DFT results

fourth intermediate in the aqueous oxidation of the Ge-Te bond of GeH2(OH)-TeGeH3 (a cluster model of GeTe) by H2O2, 3 further explicit waters, etchant at 1 mol/L, multistep oxidation; at this point: with the bond whole after the oxidant has split
functional: B3LYP-D4/C-PCM
Ge–Te_LG distance (LG: leaving group): 2.644 Å